First-principles data

HSE06 predicts that tetragonal WMoSn (space group I4/mmm) (+0.5% (001) biaxial strain) has an electronic DOS in a window of about ±0.2 eV centered on the Fermi energy of 0.227 states/eV per atom, an E_strained − E_unstrained of 0.993 meV/atom and a half-trace of the in-plane stress tensor (compression negative) of 1.829 GPa.